Simulation summary

With PET-MAD-S 1.6+D3(BJ) (machine-learned potential), we obtain for monoclinic InS3Sb in C2/m, no. 12 (-0.5% isotropic strain within the (100) plane) a cell volume per atom of 23.9 Å³ per atom.
Calculations on tetragonal Ge2LaPtSn in I4mm, no. 107 with DFT (r2SCAN) yield a length of lattice vector a of 4.679 Å, a cell length c of 10.13 Å, a crystal density of 8.959 g/cm^3 and a nearest-neighbor distance averaged over all atoms of 2.704 Å.
With evGW0@r2SCAN, we obtain for V2O5 in P-1 a calculated E_g of 4.18 eV. Measurements on V2O5 (Pmmn) find a band gap of 2.4 eV.
With PET-OMAD-S (machine-learned potential), we obtain for BaGa2Se2Te2 in Cccm a formation enthalpy of -0.90 eV per atom.